First-principles data

We ran HSE06 hybrid DFT on an O vacancy with 2 N in place of 2 O beside it near the interface of amorphous SiO2 on amorphous InGaZnO4 (model 2) (2.3 Å into the amorphous InGaZnO4 from interface 1) (remark: one site in one model; shallow levels aren't counted; a nearby site is lower; a lower state of another sort isn't counted; the defect moves or rebonds away from this site; includes a wider rearrangement of the stack; its depth differs with its charge) and found that its stable charge with the Fermi level at the VBM of amorphous InGaZnO4 is 4 e and its stable charge with the Fermi level at the CBM of amorphous InGaZnO4 is 0.00 e.